First-principles data

crystal; space group; case; functional; remark; electron effective mass m* [m_0]; measured
ordered W0.5Mo0.5S2; -; ultrathin sheet, in-plane εxx = εyy = +1%; GLLB-SC; -; 0.35; -
LiCrO2; C2/m; -; mBJ; doubtful; 2.08; -
ordered Ga0.5Al0.5N; Pmn21; -; PW91; -; 0.26; -
Cs2NaLaCl6; P4/mmm; -; PBEsol; -; 2.67; -
ZnAl2O4 spinel; -; -; PBEsol; -; 0.33; -
K2PtC2; P-3m1; -; PBEsol; -; 0.24; -
ordered Si0.5Ge2.5N4; Cc; -2.4% equibiaxial strain in (001), other strain components zero; PBE; -; 0.34; -
InGaAl2N4; P3m1; +0.5% [1-100] uniaxial strain; PBEsol; -; 0.20; -
RuO4; C2/c; at 4 gigapascals; rev-vdW-DF2; -; 3.11; -
BaPbSn2O6; Amm2; +2% biaxial strain in the (001) plane; PBE; -; 0.21; -
LiInAsCl; R3m; -; PBEsol; -; 0.09; -
TiO2(B); C2/m; -; GFN1-xTB (tight binding); doubtful; 2.45; TiO2 (anatase, I41/amd): electron mass 1 m_e (smallest effective mass, slightly oxygen-deficient)